[PBEsol (partly with r2SCAN force constants) + T-matrix and Boltzmann transport] α-Al2O3 (R-3c), Pb on Al's site, charge +1, no free-carrier scattering, averaged over directions (remark: the same calculation in r2SCAN missed its lab check on dopants that give free carriers; the defect's scattering is probably a little low; may not be converged in the phonon mesh): 300 K lattice thermal conductivity at a defect density of 1E17 cm-3 = 36.4 W m⁻¹ K⁻¹, phononic thermal conductivity at 300 K with 1 × 10¹⁸ defects per cubic centimeter = 36.0 W m⁻¹ K⁻¹, lattice thermal conductivity κl (300 K, 1e19 defects/cm³) = 33.3 W m⁻¹ K⁻¹, lattice thermal conductivity κL (300 K, 1e20 defects/cm³) = 24.2 W m⁻¹ K⁻¹, lattice thermal conductivity κL (300 K, 1e21 defects/cm³) = 9.92 W m⁻¹ K⁻¹
[r2SCAN + T-matrix and Boltzmann transport] GaN, rhodium-on-gallium substitution (Rh_Ga), charge state +2, free-carrier scattering neglected, directionally averaged (remark: this method missed its lab check on dopants that give free carriers; the defect's scattering is probably a little low): 300 K lattice thermal conductivity at a defect density of 1E17 cm-3 = 240 W m⁻¹ K⁻¹, phononic thermal conductivity at 300 K with 1 × 10¹⁸ defects per cubic centimeter = 237 W m⁻¹ K⁻¹, lattice thermal conductivity κl (300 K, 1e19 defects/cm³) = 210 W m⁻¹ K⁻¹, lattice thermal conductivity κL (300 K, 1e20 defects/cm³) = 129 W m⁻¹ K⁻¹, lattice thermal conductivity κL (300 K, 1e21 defects/cm³) = 58.3 W m⁻¹ K⁻¹
[PBEsol (partly with r2SCAN force constants) + T-matrix and Boltzmann transport] bixbyite In₂O₃ (Ia3̄), iron-on-indium substitution (Fe_In), In site with S₆ symmetry, neutral charge state, 5 unpaired electrons (remark: the same calculation in r2SCAN missed its lab check; leaves out scattering by the defect's spin or reorientation): 300 K lattice thermal conductivity at a defect density of 1E17 cm-3 = 12.8 W m⁻¹ K⁻¹, phononic thermal conductivity at 300 K with 1 × 10¹⁸ defects per cubic centimeter = 12.8 W m⁻¹ K⁻¹, lattice thermal conductivity κl (300 K, 1e19 defects/cm³) = 12.8 W m⁻¹ K⁻¹, lattice thermal conductivity κL (300 K, 1e20 defects/cm³) = 12.4 W m⁻¹ K⁻¹, lattice thermal conductivity κL (300 K, 1e21 defects/cm³) = 10.4 W m⁻¹ K⁻¹
[r2SCAN + T-matrix and Boltzmann transport] cubic diamond (C), substitutional hydrogen (H_C), Q = -1 e, N_unpaired = 2, off-site relaxation of H, free-carrier scattering omitted, N_defect = 1 x 10^20 cm^-3 (remark: this method missed its lab check on dopants that give free carriers; leaves out scattering by the defect's spin or reorientation): lattice contribution to thermal conductivity at 300 K including boundary scattering with Lb = 20 nm = 62.6 W m⁻¹ K⁻¹, lattice contribution to thermal conductivity at 300 K including boundary scattering with Lb = 100 nm = 169 W m⁻¹ K⁻¹, lattice contribution to thermal conductivity at 300 K including boundary scattering with Lb = 1000 nm = 371 W m⁻¹ K⁻¹
[PBEsol (partly with r2SCAN force constants) + T-matrix and Boltzmann transport] zinc-blende AlP (F4̄3m), arsenic-on-phosphorus substitution (As_P), neutral charge state, defect density 1×10²⁰ cm⁻³ (remark: the same calculation in r2SCAN missed its lab check): phonon thermal conductivity at 300 K with the defect's mass mismatch but unchanged force constants = 54.6 W m⁻¹ K⁻¹, lattice thermal conductivity at 300 K with defect scattering from force-constant changes only = 81.0 W m⁻¹ K⁻¹
[PBEsol (partly with r2SCAN force constants) + T-matrix and Boltzmann transport] zinc-blende Ge₀.₅Si₀.₅, selenium-on-germanium substitution (Se_Ge), ordered cell, defect charge +2, defect density 1e20 cm⁻³, scattering by free carriers not included (remark: the same calculation in r2SCAN missed its lab check on dopants that give free carriers; from a small supercell, whose images affect the defect strongly; the real, disordered material conducts heat much less well): lattice contribution to thermal conductivity at 300 K including boundary scattering with Lb = 20 nm = 8.62 W m⁻¹ K⁻¹, lattice contribution to thermal conductivity at 300 K including boundary scattering with Lb = 100 nm = 21.3 W m⁻¹ K⁻¹, lattice contribution to thermal conductivity at 300 K including boundary scattering with Lb = 1000 nm = 46.8 W m⁻¹ K⁻¹
[r2SCAN + T-matrix and Boltzmann transport] 3C-SiC (F-43m), Ba on Si's site, charge +2, 4 unpaired electrons, no free-carrier scattering (remark: this method missed its lab check on dopants that give free carriers; the defect's scattering is probably a little low; leaves out scattering by the defect's spin or reorientation; may not be converged in the phonon mesh): 300 K lattice thermal conductivity at a defect density of 1E17 cm-3 = 501 W m⁻¹ K⁻¹, phononic thermal conductivity at 300 K with 1 × 10¹⁸ defects per cubic centimeter = 479 W m⁻¹ K⁻¹, lattice thermal conductivity κl (300 K, 1e19 defects/cm³) = 379 W m⁻¹ K⁻¹, lattice thermal conductivity κL (300 K, 1e20 defects/cm³) = 172 W m⁻¹ K⁻¹
[HSE06 (partly with r2SCAN force constants) + T-matrix and Boltzmann transport] ZnInGaO4 (R3m), Sc on Zn's site, ordered model, charge +1, no free-carrier scattering, 1e20 defects/cm³, averaged over directions (remark: the same calculation in r2SCAN missed its lab check on dopants that give free carriers; the defect's scattering is probably a little low; the real, disordered material conducts heat much less well): lattice contribution to thermal conductivity at 300 K including boundary scattering with Lb = 20 nm = 5.58 W m⁻¹ K⁻¹, lattice contribution to thermal conductivity at 300 K including boundary scattering with Lb = 100 nm = 10.1 W m⁻¹ K⁻¹, lattice contribution to thermal conductivity at 300 K including boundary scattering with Lb = 1000 nm = 17.2 W m⁻¹ K⁻¹
[HSE06 (partly with r2SCAN force constants) + T-matrix and Boltzmann transport] cubic BAs (F-43m), interstitial N, charge -1, no free-carrier scattering, 1e20 defects/cm³ (remark: the same calculation in r2SCAN missed its lab check on dopants that give free carriers; from a small supercell, whose images affect the defect strongly; rough, as an atom is too loosely held to be harmonic; rough, as it relaxed to another structure than r2SCAN's; that move may be an artifact of one k-point; rough, as its distortion may be an artifact of one k-point): lattice contribution to thermal conductivity at 300 K including boundary scattering with Lb = 20 nm = 20.3 W m⁻¹ K⁻¹, lattice contribution to thermal conductivity at 300 K including boundary scattering with Lb = 100 nm = 58.2 W m⁻¹ K⁻¹, lattice contribution to thermal conductivity at 300 K including boundary scattering with Lb = 1000 nm = 125 W m⁻¹ K⁻¹
[r2SCAN + T-matrix and Boltzmann transport] AlN, strontium-on-aluminum substitution (Sr_Al), q = -1, defect density 1×10²⁰ cm⁻³, without phonon-carrier scattering, orientational average (remark: this method missed its lab check on dopants that give free carriers; the defect's scattering is probably a little low): lattice contribution to thermal conductivity at 300 K including boundary scattering with Lb = 20 nm = 27.2 W m⁻¹ K⁻¹, lattice contribution to thermal conductivity at 300 K including boundary scattering with Lb = 100 nm = 53.3 W m⁻¹ K⁻¹, lattice contribution to thermal conductivity at 300 K including boundary scattering with Lb = 1000 nm = 77.7 W m⁻¹ K⁻¹
[PBEsol (partly with r2SCAN force constants) + T-matrix and Boltzmann transport] monoclinic Ga₂O₃, O vacancy, threefold-coordinated O site with two tetrahedral Ga neighbors, neutral charge state, directionally averaged (remark: the same calculation in r2SCAN missed its lab check; a lower structure may have been missed; this charge state may not be the stable one): 300 K lattice thermal conductivity at a defect density of 1E17 cm-3 = 17.0 W m⁻¹ K⁻¹, phononic thermal conductivity at 300 K with 1 × 10¹⁸ defects per cubic centimeter = 16.9 W m⁻¹ K⁻¹, lattice thermal conductivity κl (300 K, 1e19 defects/cm³) = 16.7 W m⁻¹ K⁻¹, lattice thermal conductivity κL (300 K, 1e20 defects/cm³) = 15.1 W m⁻¹ K⁻¹, lattice thermal conductivity κL (300 K, 1e21 defects/cm³) = 10.2 W m⁻¹ K⁻¹
[PBEsol (partly with r2SCAN force constants) + T-matrix and Boltzmann transport] Si, boron interstitial (Bᵢ), q = +1, defect density 1×10²⁰ cm⁻³, without phonon-carrier scattering (remark: the same calculation in r2SCAN missed its lab check on dopants that give free carriers; from a small supercell, whose images affect the defect strongly): κ_lat at 300 K with defect-induced IFC changes alone (defect mass set to zero) = 95.5 W m⁻¹ K⁻¹
[r2SCAN + T-matrix and Boltzmann transport] InP, bismuth-on-phosphorus substitution (Bi_P), uncharged (remark: this method missed its lab check): 300 K lattice thermal conductivity at a defect density of 1E17 cm-3 = 63.1 W m⁻¹ K⁻¹, phononic thermal conductivity at 300 K with 1 × 10¹⁸ defects per cubic centimeter = 56.7 W m⁻¹ K⁻¹, lattice thermal conductivity κl (300 K, 1e19 defects/cm³) = 41.1 W m⁻¹ K⁻¹, lattice thermal conductivity κL (300 K, 1e20 defects/cm³) = 21.9 W m⁻¹ K⁻¹, lattice thermal conductivity κL (300 K, 1e21 defects/cm³) = 8.37 W m⁻¹ K⁻¹
[PBEsol (partly with r2SCAN force constants) + T-matrix and Boltzmann transport] BN (F4̄3m), iron interstitial (Feᵢ), q = +2, no scattering by free electrons or holes (remark: the same calculation in r2SCAN missed its lab check on dopants that give free carriers; the defect's scattering is probably a little low; rough, as it's largely extrapolated to long waves; from a small supercell, whose images affect the defect strongly; rough, as an atom is too loosely held to be harmonic): lattice thermal conductivity κL (300 K, 1e21 defects/cm³) = 28.3 W m⁻¹ K⁻¹
[PBEsol (partly with r2SCAN force constants) + T-matrix and Boltzmann transport] GaP, hydrogen interstitial (Hᵢ), q = -1, defect density 1×10²⁰ cm⁻³, without phonon-carrier scattering (remark: the same calculation in r2SCAN missed its lab check on dopants that give free carriers; the defect's scattering is probably a little low; may not be converged in the phonon mesh): lattice contribution to thermal conductivity at 300 K including boundary scattering with Lb = 20 nm = 6.37 W m⁻¹ K⁻¹, lattice contribution to thermal conductivity at 300 K including boundary scattering with Lb = 100 nm = 12.9 W m⁻¹ K⁻¹, lattice contribution to thermal conductivity at 300 K including boundary scattering with Lb = 1000 nm = 22.0 W m⁻¹ K⁻¹
[HSE06 (partly with r2SCAN force constants) + T-matrix and Boltzmann transport] zinc-blende InAs (F-43m), Cl on As's site, charge +2, no free-carrier scattering, 1e20 defects/cm³ (remark: the same calculation in r2SCAN missed its lab check on dopants that give free carriers): phonon thermal conductivity at 300 K with the defect's mass mismatch but unchanged force constants = 25.7 W m⁻¹ K⁻¹